Calculated properties

O vacancy near the polar 4H-SiC/SiO2 interfaces (model 3), depth 2.7 Å in a-SiO2 from interface 1, on Si-face 4H-SiC (0001), site with 2 Si bonds; r2SCAN (remark: one site in one model; the same calculation in HSE06 missed its lab check); +2/0 trap level above the valence band edge of 4H-SiC: 0.23 eV